| formula | symmetry | system | method | remark | result |
|---|---|---|---|---|---|
| NaBaSr3Ta3O12 | R-3m | - | DFT-r2SCAN | - | formation energy from the elements -3.1 eV atom⁻¹ |
| (11-20)-oriented Sr3NBi surface | P63/mmc, no. 194 | 7.2 Å film | DFT-HSE06 | - | CBM depth below vacuum 2.3 eV |
| La2InGe | Amm2 | neutral Ge vacancy, 28-atom cell | r²SCAN+SOC | - | density of states within about 0.4 eV of the Fermi energy 0.925 states/eV per atom |
| SrZrPd2 | P4/mmm, no. 123 | neutral V(Pd), 32-atom cell | r²SCAN+D3(BJ) | - | density of states within about 0.4 eV of the Fermi energy 0.606 states/eV per atom |
| HfAu5 | Cmmm, no. 65 | - | SevenNet-l3i5 (machine-learned potential) | without LO-TO splitting | highest Γ-point phonon frequency 125 cm⁻¹ |
| (001)-oriented K2TiBr4I2 surface | C2/m, no. 12 | 6.2 Å film | DFT-PBEsol | - | VBM depth below vacuum 5.9 eV |
| ZrSeTe | - | neutral V(Te) in a sheet, 48-atom cell, from the pure elements | BEEF-vdW | doubtful: it includes the strain energy of another functional's geometry | ΔEf 1.8 eV |
| cesium strontium bromide (CsSrBr3) | R3c, no. 161 | - | DFT-PBEsol | - | formation energy from the elements -2.1 eV atom⁻¹ |
| Y3AlO6 | R-3 | neutral Y vacancy, 40-atom cell, from the pure elements | DFT-PBEsol | - | ΔEf 13.3 eV |
| Cd3ZnSe2Te2 | Amm2, no. 38 | neutral V(Se) (next to 2 Cd and 2 Zn), 32-atom cell | DFT-r2SCAN | - | theoretical largest gap near EF 1.356 eV; theoretical HOMO-LUMO gap 1.356 eV |
| Li4SrAs2 | R-3m, no. 166 | Si(As), 1 in 14 | BLYP+D3 | doubtful: it includes the strain energy of another functional's geometry | substitution energy 2.9 eV |
| Pt6Ag2Zn | Fmmm, no. 69 | - | MACE-MPA-0 (machine-learned potential) | - | formation energy from the elements -0.1 eV atom⁻¹ |
| Fe2CoPt3Ni2 | Pmmm, no. 47 | Mn(Fe), 1 in 8 | DFT-r2SCAN | - | a 3.627 Å; b-axis lattice constant 3.803 Å; c 7.514 Å; average distance from the dopant site to its 12 nearest neighbors 2.658 Å; per-atom volume change ΔV/V0 0.315 % |
| (100)-oriented BeCdSe2 surface | Pmn21, no. 31 | 11.7 Å film | DFT-PBEsol | - | VBM depth below vacuum 5.9 eV |
| Sc3IrGa5 | P-62m, no. 189 | - | DFT-PBEsol | - | B0 111 GPa |
| (11-20)-oriented Rh2Zn4GeSi surface | P-6m2, no. 187 | 6.1 Å film | r²SCAN+SOC | doubtful: it includes the strain energy of another functional's geometry | surface formation energy 1.4 J m-2 |